Cr6V5Ta (Cmmm)
functional: r²SCAN
partial DOS of Ta 5d states at EF per eV and Ta atom: 0.66
partial DOS of V 3d states at EF per eV and V atom: 0.90
partial DOS of Cr 3d states at EF per eV and Cr atom: 0.67

MgCaLi2Cl6 (R3)
functional: r2SCAN with spin–orbit coupling
spin-splitting energy ΔE (VB): 0.00 meV
SOC-induced conduction-band spin splitting: 0.00 meV

AgRhPuO6 (C2/c)
functional: r²SCAN
average atomic basin volume of silver from Bader analysis: 15.6 Å3
average atomic basin volume of rhodium from Bader analysis: 11.2 Å3
average atomic basin volume of plutonium from Bader analysis: 13.4 Å3
average atomic basin volume of oxygen from Bader analysis: 12.6 Å3

ordered Sb2Se1.5S1.5 (P2_1/m)
functional: r2SCAN+rVV10
elastic tensor component C46: -1.9 GPa

Bi2SnGa2 (P4/mbm)
functional: r2SCAN+rVV10
mean energy of the filled tin 5p states measured from the Fermi level: -2.54 eV
electron occupation of the 6s subshell per bismuth atom: 1.8
mean energy of the filled bismuth 6s states measured from the Fermi level: -10.74 eV
electron occupation of the 6p subshell per bismuth atom: 3.0
mean energy of the filled bismuth 6p states measured from the Fermi level: -3.14 eV

Au4Sr (I4/mmm)
functional: r²SCAN
remark: elastically unstable
elastic tensor component C11: 133 GPa
elastic tensor component C12: 97.5 GPa
elastic tensor component C13: 58.2 GPa
elastic tensor component C33: 99.6 GPa
elastic tensor component C44: -2.6 GPa
elastic tensor component C66: 11.2 GPa

Ti5Sr4RaO15 (P4/mmm)
functional: r2SCAN with spin–orbit coupling
spin-splitting energy ΔE (VB): 0.00 meV
VB spin-splitting coefficient α: 0.00 eV Å
SOC-induced conduction-band spin splitting: 0.00 meV
spin-splitting strength α in the conduction band: 0.00 eV Å

Pu3MgRb2O12 (P-1)
functional: r2SCAN+U
electric field gradient Vzz at Rb: -0.41 ×10²¹ V/m²
asymmetry parameter of the electric field gradient at Rb: 0.72
magnitude of CQ(Rb): 1.33 MHz
frequency of the uppermost Rb NQR line: 0.722 MHz
electric field gradient Vzz at Mg: -0.29 ×10²¹ V/m²
asymmetry parameter of the electric field gradient at Mg: 0.77